Crystal; Case; Functional; Remark; Result
bare a-InGaZnO4; etch step CF4(g) → CF3 (on 1 O) + F (on 1 Ga and 1 Zn) (CF4 breaking its C-F bond), periodic slab with a lateral area of 1.16 nm²; RPBE//r2SCAN+rVV10; "not checked against measurements; one patch of a glass that a learned potential made"; "activation barrier (from the adsorbed state) 2.04 eV; transition-state energy (relative to the separated reactants) 2.29 eV; reverse barrier 3.12 eV; overall barrier (largest rise from any state to a later one) 2.29 eV"
amorphous SiO2 with 4.1 OH/nm²; "reaction O-H* + AlEt3 → O-AlEt2* + C2H6 (AlEt3 = triethylaluminium) at a full inhibitor layer of (dimethylamino)trimethylsilane (bound by SiMe3(NMe2) + H* → SiC3H9* + C2H7N; 2.8 per nm²), lateral cell area: 1.45 nm²"; r2SCAN+rVV10; "one patch of a glass that a learned potential made; the slab has a lower form"; "Bader charge of the reacting O atom at the transition state -1.53 e; Bader charge of the reacting H atom at the transition state 0.48 e; Bader charge of the reacting Al atom at the transition state 2.42 e; Bader charge of the reacting C atom at the transition state -0.57 e"